Computed values

[SOGGA] Zr5C2N3 in No. 139, (110)-oriented surface, 9.2 Å thick layer (remark: doubtful: it includes the strain energy of another functional's geometry): E_surf = 1.7 J/m^2
[r2SCAN] ZrPtZn2 in No. 216: density of states within about 0.2 eV of the Fermi energy = 0.383 states/eV per atom, average Fermi velocity = 3.757 10⁵ m/s
[HSE06] BaCuZnAl in No. 160: density of states within about 0.4 eV of the Fermi energy = 0.436 states/eV per atom
[PET-OMat-S (machine-learned potential)] SrBeSbH in No. 156: C44 = 36.61 GPa, Poisson's ratio (Voigt–Reuss–Hill average) = 0.203, longitudinal wave velocity of the polycrystalline aggregate = 4.567 km s⁻¹, transverse elastic wave velocity in the polycrystal = 2.787 km s⁻¹, Debye temperature (elastic) = 342.0 K
[PBEsol] sanmartinite (zinc tungsten oxide), Te incorporated on the Zn sublattice, 1 out of 4: energy of substitution = 4.4 eV
[rev-vdW-DF2] barium tin oxide (BaSnO3) in No. 74, In incorporated on the Sn sublattice, 1 out of 6 (remark: doubtful: it includes the strain energy of another functional's geometry): energy of substitution = 1.6 eV
[MS-PBEl] NiCl2 in P63mc, Al substituting for Ni, 1 in 18: total spin moment ms of the cell = 33 Bohr magnetons, largest local magnetic moment (spin contribution) = 1.574 Bohr magnetons
[PBEsol] Ni3PtAg5 in No. 44: density of states within about 0.4 eV of the Fermi energy = 0.999 states/eV per atom, degree of spin polarisation around EF = -32.52 %, largest local magnetic moment (spin contribution) = 0.397 Bohr magnetons, ΔH_mix relative to Ni4Ag5 (I4/mmm) and Pt4Ag5 (I4/mmm) = -20.80 meV per atom
[r2SCAN] D0c Pt3Al, Pb incorporated on the Al sublattice, 1 out of 8: density of states within about 0.4 eV of the Fermi energy = 0.507 states/eV per atom
[HISS] PbC2N2S2 in No. 15, neutral C monovacancy, cell size N_atoms = 28: computed max. energy gap near EF = 2.629 eV, computed highest occupied to lowest unoccupied eigenvalue gap = 2.629 eV, total spin moment ms of the cell = 2 Bohr magnetons, largest local magnetic moment (spin contribution) = 0.576 Bohr magnetons
[PBEsol] K3Mg2ZnAs3O12 in No. 5: ΔHf = -1.8 eV/atom
[r2SCAN] Mg3RhZn8 in R3m, Sn substituting for Zn (site 3 of 4), 12.5% Sn: ⟨dNN⟩ (dopant site, 12-fold coordination) = 3.031 Å, relative variation of the volume per atom = 13.04 %
[r2SCAN] Li4NpO5 in No. 87, neutral native Li interstitial, 30-atom simulation cell, with respect to the elemental phases (remark: doubtful: it includes the strain energy of another functional's geometry): defect formation energy = -0.6 eV
[EAM (force field)] CoNiCu2 in No. 156 (remark: without LO-TO splitting): highest phonon wavenumber at q = 0 (without LO–TO splitting) = 300 cm⁻¹
[HSE03] Ba2IrO3 in Immm, (010) surface, 8.0 Å film: computed electronic band gap = 0.0 eV
[GAM] CsCu2Cl2I in No. 11, (100)-oriented surface, 14.1 Å thick layer (remark: doubtful: it includes the strain energy of another functional's geometry): E_surf = 0.1 J/m^2